DFT results

[r2SCAN+rVV10] 4Ha-TaSe2, 2D form, 1 monolayer: density of states within about 0.2 eV of the Fermi level = 0.780 states/eV per atom
[optB86b-vdW] monoclinic BiBaO3 (C2/m), substitutional W impurity at the Bi site (WBi) (site 2 of 2), site fraction 1/6 (remark: doubtful: it includes the strain energy of another functional's geometry): substitution energy = -5.34 eV